| compound | symmetry | system | method | result |
|---|---|---|---|---|
| C₄Ta₃Ti | Pm-3m | - | TM | electronic density of states near the Fermi level (within about 0.2 eV) 0.294 states/eV per atom |
| MoP | P-6m2 | - | PBEsol | electronic density of states near the Fermi level (within about 0.2 eV) 0.388 states/eV per atom; ⟨vF⟩ 6.253 10⁵ m/s |
| Ni7Ge | P-6m2 | +2.4% biaxial strain in the (0001) plane | rVV10 | electronic density of states near the Fermi level (within about 0.2 eV) 1.649 states/eV per atom; spin polarisation near the Fermi level -67.20 %; largest on-site spin moment 0.661 Bohr magnetons; energy relative to the unstrained structure 12.50 meV atom⁻¹; mean in-plane stress σ∥ (positive = tensile) 6.834 GPa |
| Ca₂GaIrO₆ | C2/m | +1.5% equibiaxial strain in (010), other strain components zero | GAM | electronic density of states near the Fermi level (within about 0.2 eV) 0.411 states/eV per atom; spin polarisation near the Fermi level -90.94 %; largest on-site spin moment 1.048 Bohr magnetons |